{"formula": "KCuPO4·H2O", "sg": "P21/c", "xc": "r²SCAN+U", "remark": "the magnetic order is undecided", "magnetic moment per atom [μB/atom]": 0.00}